compound & case & theory & shortest N–H distance between the molecule and an inhibitor (N in the molecule, H in the inhibitor) [Å] & height of the precursor's Hf relative to the undisturbed layer's topmost non-H atom [Å] & net QTAIM (Bader) charge of the adsorbed species [e] \\
\hline
bare W(110) & tetrakis(dimethylamido)hafnium adsorbed on a full inhibitor layer of benzotriazole (bound by benzotriazole → C6H5N3*; 2.0 per nm²), 1.48 nm² cell & r²SCAN+rVV10 & 2.35 & 1.6 & 0.02 \\